DFT results

[DFT-PBEsol] In₂AlN₃ (Immm): B_0 = 199 GPa